Simulation summary

bare Mo(110) versus amorphous Si3N4 with 4.3 NH2 and 4.3 NH per nm², initial uptake of MoCl5 after the inhibitor diethyl disulfide (100 Pa; a full layer wherever it stays), precursor at 10 Pa by transition-state theory on r2SCAN+rVV10 (no better than guessing on published processes) (remark: this method missed its lab check on sticking probabilities; first steps on ideal surfaces, not a film's selectivity; one patch of a glass that a learned potential made; the slab has a lower form; this approach missed its lab check on selectivity; uptake on Mo(110) is rough; uptake on Si3N4 may be too high) => log10 of the uptake selectivity for Mo(110) over Si<sub>3</sub>N<sub>4</sub> (ratio of rates) at 250 °C 0.0, log10 of the uptake selectivity for Mo(110) over Si<sub>3</sub>N<sub>4</sub> (ratio of rates) at 400 °C 0.1, log10 of the uptake selectivity for Mo(110) over Si<sub>3</sub>N<sub>4</sub> (ratio of rates) at 550 °C 0.5